Computed values

formula, system, theory, remark, pseudocubic short-axis length [angstrom], intermediate edge length of the pseudocubic cell [angstrom], longest edge of the pseudocubic cell [angstrom]
"O-deficient, Cd-doped monoclinic ZrO2 (P21/c), 9.38% of cation sites holding Cd and 4.69% of O sites empty for charge neutrality", "stress-free, one quasi-random Zr29Cd3O61 cell", HSE06, not checked against measurements, 5.175, 5.180, 5.327
"antipolar HfO2, orthorhombic, SG 61 (Pbca)", "clamped to the polar phase's (101) plane at +2% biaxial strain, in its own lowest orientation", r2SCAN, not checked against measurements, 5.041, 5.130, 5.264
Sc-substituted polar orthorhombic Hf0.5Zr0.5O2 with Sc on 6.25% of cation sites and 1.56% of the O sites vacant to compensate it, "clamped to the polar phase's (111) plane at -2% biaxial strain, in its own lowest orientation, one quasi-random Hf15Zr15Sc2O63 cell", LDA, not checked against measurements, 4.966, 4.996, 5.139
"tetragonal (P42/nmc) phase of Hf0.5Zr0.5O2 doped with Cd on 6.25% of cation sites, with 3.12% of the O sites vacant for charge compensation", "stress-free, one quasi-random Hf15Zr15Cd2O62 cell", LDA, "not checked against measurements; the tetragonal cell is distorted, and is tetragonal only on average", 5.047, 5.052, 5.096
"lutetium and niobium co-doped o-HfO2 (Pbcn), dopant contents 12.5% Lu and 12.5% Nb of cation sites", "stress-free, one quasi-random Hf24Lu4Nb4O64 cell", LDA, not checked against measurements, 4.892, 5.148, 5.643
polar orthorhombic ZrO2 with Si substituting for 6.25% of the cations, "clamped to the polar phase's (111) plane at +1% biaxial strain, in its own lowest orientation, one quasi-random Zr30Si2O64 cell", PBEsol, not checked against measurements; the best-oriented polar phase is strongly distorted, 5.051, 5.070, 5.283
polar orthorhombic Hf0.5Zr0.5O2 with Ce substituting for 6.25% of the cations, "clamped to the polar phase's (001) plane at -2% biaxial strain, in its own lowest orientation, one quasi-random Hf15Zr15Ce2O64 cell", r2SCAN+rVV10, not checked against measurements, 4.965, 5.165, 5.291
m-HfO2 (space group P21/c) with uncompensated oxygen vacancies at 1.56% of oxygen sites, "clamped to the polar phase's (111) plane at +2% biaxial strain, in its own lowest orientation, Hf32O63 cell", PBEsol, not checked against measurements, 4.922, 5.084, 5.303